First-principles data

HSE06//r2SCAN+rVV10 run on H/β-Si3N4(10-10) (6.0 adatoms per nm² on the initially bare surface), surface unit cell of 1.32 nm² (remark: a rebuilt layer, which a real surface needn't reach) finished: highest occupied level of the slab's upper half (relative to vacuum) = -5.86 eV, lowest unoccupied level of the slab's upper half (relative to vacuum) = -1.53 eV
r2SCAN+rVV10 run on initially clean α-MoO3(010) surface after adsorption of 5.4 HF molecules per nm², surface unit cell of 1.29 nm² (remark: a rebuilt layer, which a real surface needn't reach; the slab may be too thin) finished: highest occupied level of the slab's upper half (relative to vacuum) = -8.38 eV, lowest unoccupied level of the slab's upper half (relative to vacuum) = -5.72 eV